| crystal | space group | system | functional | remark | result |
|---|---|---|---|---|---|
| Mg4IrPtSn2 | P-6m2 | Mn substituting for Ir, 1 in 4 | r2SCAN+rVV10 | - | average DOS within approximately ±0.4 eV of the Fermi level 0.273 states/eV per atom; spin polarisation in the vicinity of the Fermi level -25.72 %; largest single-site spin moment (m_max) 3.493 μB |
| monoclinic ordered W1.5Mo0.5C | #10 | neutral C vacancy defect (Vac_C) (site 3 of 4), supercell size: 36 atoms | r2SCAN+D3(BJ) | - | average DOS within approximately ±0.4 eV of the Fermi level 0.472 states/eV per atom |
| monoclinic Ti5Nb3C2N6 | #6 | Hf substitutional on Nb (Hf_Nb) (next to 1 C and 5 N), 1 in every 6 substituted | PBEsol | - | average DOS within approximately ±0.4 eV of the Fermi level 0.382 states/eV per atom |
| Cu3Sn | P63/mmc | - | LDA | - | average DOS within approximately ±0.4 eV of the Fermi level 0.260 states/eV per atom |
| hexagonal Hf2Pt3Ni3 | #194 | Ti substitutional on Hf (Ti_Hf) (site 2 of 2), 1 in every 12 substituted | r2SCAN | - | average DOS within approximately ±0.4 eV of the Fermi level 0.220 states/eV per atom |
| Ge2Si5C5 | P3m1 | - | PBEsol | - | average DOS within approximately ±0.4 eV of the Fermi level 0.127 states/eV per atom |
| orthorhombic GaAlNAs | #17 | neutral Al vacancy defect (Vac_Al), supercell size: 32 atoms | LDA | - | average DOS within approximately ±0.4 eV of the Fermi level 0.213 states/eV per atom |
| RhPtAl2 | Cmmm | neutral Pt vacancy, 32-atom cell | MS-PBEl | - | average DOS within approximately ±0.4 eV of the Fermi level 0.305 states/eV per atom |
| orthorhombic MnFe8Pt3 | #65 | neutral Pt vacancy defect (Vac_Pt) (next to 10 Fe and 2 Mn), supercell size: 24 atoms | HSE12s | not the ground state; doubtful: the run may have ended in a false, metastable or unconverged electronic or spin state | average DOS within approximately ±0.4 eV of the Fermi level 0.273 states/eV per atom; spin polarisation in the vicinity of the Fermi level -30.80 %; cell spin magnetic moment 61.72 μB; largest single-site spin moment (m_max) 4.179 μB |
| tetragonal Zr2Ir2NiCuAl2 | #115 | Hf substitutional on Zr (Hf_Zr), 25% Hf doping | LDA | - | average DOS within approximately ±0.4 eV of the Fermi level 0.627 states/eV per atom |
| D019 Mn3Ga | P63/mmc | Fe substituting for Ga, 1 in 6 | LDA | not the ground state | average DOS within approximately ±0.4 eV of the Fermi level 1.341 states/eV per atom; spin polarisation in the vicinity of the Fermi level -2.67 %; cell spin magnetic moment 58.17 μB; largest single-site spin moment (m_max) 3.159 μB |
| rhombohedral La4Ga2Al | #166 | Cu substitutional on Ga (Cu_Ga), 1 in every 8 substituted | HSE06 | - | average DOS within approximately ±0.4 eV of the Fermi level 0.744 states/eV per atom |
| hexagonal Hf3C2Sn | #194 | Al substitutional on Sn (Al_Sn), 1 in every 6 substituted | r2SCAN | - | average DOS within approximately ±0.4 eV of the Fermi level 0.231 states/eV per atom |
| monoclinic Ca4MgSn3 | #15 | neutral Mg vacancy defect (Vac_Mg), supercell size: 32 atoms | HSE06 | - | average DOS within approximately ±0.4 eV of the Fermi level 0.607 states/eV per atom |
| D022 NbAl3 | I4/mmm | Sc substituting for Al (site 2 of 2), 1 in 27 | r2SCAN | - | average DOS within approximately ±0.4 eV of the Fermi level 0.199 states/eV per atom |
| Cr3Si | Pm-3n | Ir substituting for Cr, 1 in 24 | r2SCAN | - | average DOS within approximately ±0.4 eV of the Fermi level 0.700 states/eV per atom |